* bixbyite In2O3, W-N pair (W_In–N_O), charge +2, C1 symmetry, local vibrational mode: the 4th highest of 6, in a phonon gap: r²SCAN (remark: its lab check passed, but had no case like this) Δω_harm (¹⁴N → ¹⁵N at the defect N) -1.4 cm-1